Computed values

| Compound | Case | Functional | Remark | Gibbs energy of reaction at 25 °C [kJ/mol] |
|---|---|---|---|---|
| the aqueous reaction SiHF(SiH3)2 + NH2OH → SiF(ONH2)(SiH3)2 + H2 | undissociated molecules at 1 mol/L in pure water, no explicit solvent | DLPNO-CCSD(T)/CBS//B3LYP-D4 plus ωB97M-V/SMD solvation | checked against only a few measurements | -65.5 |